According to PBEsol at r²SCAN's lattice, the carbon-oxygen pair (C_Si–O_i) in alpha-quartz silicon(IV) oxide (C1-symmetric defect with net charge 0) has a ⟨d(C–O)⟩ over 4 O neighbors of the defect C of 1.390 angstrom and a d(O–C) (4th shortest bond at the defect) of 1.409 angstrom.